Calculations on CsKSe (cesium potassium selenide) (space group F-43m, cubic) with MACE-MPA-0+D3(BJ) (machine-learned potential) yield a longitudinal sound velocity vl (polycrystalline) of 2.502 km s⁻¹, a S-wave velocity of the polycrystalline material of 1.370 km s⁻¹ and a θD^el of 128.3 K.
Calculations on ZrAl7 (space group Fm-3m) with GGA-PBEsol yield a longitudinal sound velocity vl (polycrystalline) of 6.455 km s⁻¹, a S-wave velocity of the polycrystalline material of 3.364 km s⁻¹ and a θD^el of 437.0 K.
With GGA-PBEsol, we obtain for TaVSi (tantalum vanadium silicide) (space group Imma, orthorhombic) a longitudinal sound velocity vl (polycrystalline) of 5.978 km s⁻¹, a S-wave velocity of the polycrystalline material of 3.262 km s⁻¹ and a θD^el of 448.9 K.
With GGA-PBEsol, we obtain for Mg2Cd2Se3S (space group Pmm2, orthorhombic) a longitudinal sound velocity vl (polycrystalline) of 4.742 km s⁻¹, a S-wave velocity of the polycrystalline material of 2.665 km s⁻¹ and a θD^el of 321.6 K.
With GGA-PBEsol, we obtain for B3N2P (space group C222, orthorhombic) a longitudinal sound velocity vl (polycrystalline) of 13.48 km s⁻¹, a S-wave velocity of the polycrystalline material of 8.671 km s⁻¹ and a θD^el of 1437 K.
Calculations on ReCu4In intermetallic (space group F-43m, cubic) with r²SCAN yield a longitudinal sound velocity vl (polycrystalline) of 4.699 km s⁻¹, a S-wave velocity of the polycrystalline material of 2.222 km s⁻¹ and a θD^el of 314.5 K.
With PET-OMat-S (machine-learned potential), we obtain for Sn3P4 (tin phosphide) (space group P-43m, cubic) a longitudinal sound velocity vl (polycrystalline) of 4.140 km s⁻¹, a S-wave velocity of the polycrystalline material of 2.483 km s⁻¹ and a θD^el of 276.8 K.
Calculations on RuCu intermetallic (space group Amm2, orthorhombic) with GGA-PBEsol yield a longitudinal sound velocity vl (polycrystalline) of 5.761 km s⁻¹, a S-wave velocity of the polycrystalline material of 2.828 km s⁻¹ and a θD^el of 407.7 K.